First-principles data

compound  case  theory  remark  mass-weighted displacement ΔQ between the charge states (+1/0) [amu^½ Å]
terminal O atom attached to only one Si near the a-SiO₂/monolayer MoS₂ heterointerface  0.5 Å into the a-SiO₂ from interface 1  HSE06+D3(BJ)  one site in one model; a metastable level; includes a wider rearrangement of the stack; not converged with the cell's size; this method missed its lab check  3.5